Task: estimate the r2SCAN meta-GGA result for Ca3MoO6 [P21/c] (remark: without LO-TO splitting).
Answer: highest-frequency Γ mode without LO–TO splitting 780 1/cm

Q: What does r2SCAN meta-GGA give for ZnTa2O6 [P42/mnm] (remark: without LO-TO splitting)?
A: The highest-frequency Γ mode without LO–TO splitting is 889 1/cm.

Task: estimate the r2SCAN meta-GGA result for Sc2(CN2)3 [R-3c] (remark: without LO-TO splitting).
Answer: highest-frequency Γ mode without LO–TO splitting 2275 1/cm

Q: What does r2SCAN+U give for SrNi4O8 [R-3m] (remark: without LO-TO splitting)?
A: The highest-frequency Γ mode without LO–TO splitting is 653 1/cm.

Q: What does HSE06 hybrid DFT give for Lu2MoO6 [C2/c] (remark: without LO-TO splitting)?
A: The highest-frequency Γ mode without LO–TO splitting is 908 1/cm.

Task: estimate the HSE06 hybrid DFT result for Hf7TiO16 [P-1] (remark: without LO-TO splitting).
Answer: highest-frequency Γ mode without LO–TO splitting 799 1/cm

Task: estimate the HSEsol result for olivine-type Cd2GeO4 (remark: without LO-TO splitting).
Answer: highest-frequency Γ mode without LO–TO splitting 777 1/cm

Task: estimate the r2SCAN meta-GGA result for Ga4As2O9 [Pbam] (remark: without LO-TO splitting).
Answer: highest-frequency Γ mode without LO–TO splitting 924 1/cm